DFT results

When NaTiFeBiO6 (space group R3) is calculated with GGA-PBEsol (remark: doubtful: the cell and its end members may not have kept one structure), the energy of mixing from NaFe2BiO6 and NaTi2BiO6 in the R3 structure is 19.16 meV/atom.